First-principles data

| crystal | space group | case | method | remark | result |
|---|---|---|---|---|---|
| PtAl₄Si | R3̄m, rhombohedral | neutral Si self-interstitial (Siᵢ), cell size N_atoms = 24 | r2SCAN | - | maximum atomic displacement in the host lattice 0.312 Å |
| Hf₂WSi₂(100) slab | P4/mbm, tetragonal | t_film = 6.6 Å | r²SCAN+SOC | - | density of states within about 0.2 eV of the Fermi energy 0.823 states/eV per atom |
| ZnAl | P4/nmm, tetragonal | neutral antisite Al on the Zn sublattice (Al_Zn), cell size N_atoms = 32 | AM05 | doubtful | density of states within about 0.4 eV of the Fermi energy 0.345 states/eV per atom |
| Hf₃Ti₃Mo₂N₈ | P2/m, monoclinic | - | PBEsol | - | density of states within about 0.4 eV of the Fermi energy 0.476 states/eV per atom |
| V₂Ru | Cmcm, orthorhombic | - | r2SCAN | - | density of states within about 0.2 eV of the Fermi energy 0.631 states/eV per atom |
| BaPdCu₅P₂ | P4/mmm, tetragonal | Se substituting for P (Se_P), site fraction 1/8 | r2SCAN | - | density of states within about 0.4 eV of the Fermi energy 0.352 states/eV per atom |
| Ta2W3 | R-3m | - | LDA | - | density of states within about 0.4 eV of the Fermi energy 0.471 states/eV per atom |
| AgAuHg₂S₂ | P1̄, triclinic | - | r2SCAN | doubtful: the cell and its end members may not have kept one structure | energy relative to the composition-weighted average of AuHgS and AgHgS in their C2/m forms -6.396 meV/atom |